Simulation summary

| crystal | symmetry | case | method | result |
|---|---|---|---|---|
| PtSi3P2 | P1, No. 1 | - | r2SCAN+rVV10 | bulk elastic modulus 137 GPa |
| Sr2GdRuO6 | P21/c, No. 14 | temperature: 300, mass of: Sr, mass: 200.0 | Boltzmann equation in r2SCAN, with Sr's mass set to 200 | mean relative phonon linewidth at 300 K (BTE, r2SCAN, one element's mass changed) 2.90 %; off-diagonal share of the phonon thermal conductivity at 300 K from r2SCAN Boltzmann transport with one atomic species assigned a different mass 11.00 %; 4-phonon to total scattering rate ratio τ_4ph⁻¹/τ_tot⁻¹ for heat-carrying modes with one element's mass rescaled (phonon BTE, r2SCAN, 300 K) 12.0 %; mean free path above which phonons carry half of the heat at 300 K (Boltzmann transport equation, r²SCAN, altered mass for one element) 54.4 nm |